r²SCAN gives monoclinic CuAg6 in C2/m a Cu 3d projected DOS at the Fermi level (states/eV per Cu atom) of 0.084 and an Ag 4d projected DOS at the Fermi level (states/eV per Ag atom) of 0.040.
r²SCAN gives monoclinic La3Au2Sn4 in C2/m a La 5d projected DOS at the Fermi level (states/eV per La atom) of 1.18, a La 4f projected DOS at the Fermi level (states/eV per La atom) of 0.088, an Au 5d projected DOS at the Fermi level (states/eV per Au atom) of 0.087, a Sn 5s projected DOS at the Fermi level (states/eV per Sn atom) of 0.026 and a Sn 5p projected DOS at the Fermi level (states/eV per Sn atom) of 0.22.
r²SCAN predicts that orthorhombic Zn9In3Ga2 in Immm has a Zn 3d projected DOS at the Fermi level (states/eV per Zn atom) of 0.009, an In 5s projected DOS at the Fermi level (states/eV per In atom) of 0.12, an In 5p projected DOS at the Fermi level (states/eV per In atom) of 0.36, a Ga 4s projected DOS at the Fermi level (states/eV per Ga atom) of 0.064 and a Ga 4p projected DOS at the Fermi level (states/eV per Ga atom) of 0.46.
r²SCAN predicts that V7Zn in R-3m has a V 3d projected DOS at the Fermi level (states/eV per V atom) of 0.93 and a Zn 3d projected DOS at the Fermi level (states/eV per Zn atom) of 0.027.